Computed values

LAK predicts that Ba3HfZr2O9 [Cmmm] (remark: doubtful: it includes the strain energy of another functional's geometry) has a formation energy of -3.69 eV per atom.

DFT-PBE predicts that Ta2GeC [Immm] has a calculated band gap of 0.00 eV.

DFT (r2SCAN) predicts that Cd5S2SeTe2 [R3m] (-0.75% uniaxial strain along [0001]) has a mean transverse strain of 0.229 %.

SevenNet-l3i5 (machine-learned potential) gives MgHfTa2O8 [C2] (+1% uniaxial strain along [001], other dimensions held) an energy relative to the unstrained cell of 1.342 meV/atom and a uniaxial stress, positive in tension of 3.772 GPa.

DFT-PBE predicts that sodium ferrite [C2/m, no. 12] (-1% (100) biaxial strain) has a calculated band gap of 0.00 eV.

MACE-MPA-0 (machine-learned potential) predicts that LaInSc2O6 [R32, no. 155] has a volume of 13.2 Å³ per atom.

PBE+D3(BJ) predicts that Al4TeSeS2 [P3m1, no. 156] has a calculated band gap of 0.34 eV.

MACE-MPA-0 (machine-learned potential) predicts that Y2CoAgBi2 [R3m, no. 160] (+1% (0001) biaxial strain) has a volume of 25.0 Å³ per atom.